Calculated properties

r2SCAN+U and HSE06 run on Ba₂CoB₆O₁₂ [R-3, no. 148] finished: wavenumber ν̃ of the most intense IR line = 1413 cm^-1, integrated molar absorption coefficient of the strongest IR band = 6928 km/mol, total infrared intensity = 17046 km/mol, maximum polar LO phonon wavenumber = 1534 cm^-1
r²SCAN run on Ba₂La₂O₅ [Pnma, no. 62] finished: wavenumber ν̃ of the most intense IR line = 189 cm^-1, integrated molar absorption coefficient of the strongest IR band = 843 km/mol, total infrared intensity = 7804 km/mol, maximum polar LO phonon wavenumber = 549 cm^-1
r²SCAN run on B6O [R-3m] finished: wavenumber ν̃ of the most intense IR line = 1042 cm^-1, integrated molar absorption coefficient of the strongest IR band = 1575 km/mol, total infrared intensity = 1925 km/mol, maximum polar LO phonon wavenumber = 1113 cm^-1
r2SCAN and PBEsol+U run on Np(P₂S₆)₂ [I4₁/a, no. 88] finished: wavenumber ν̃ of the most intense IR line = 546 cm^-1, integrated molar absorption coefficient of the strongest IR band = 2129 km/mol, total infrared intensity = 7764 km/mol, maximum polar LO phonon wavenumber = 626 cm^-1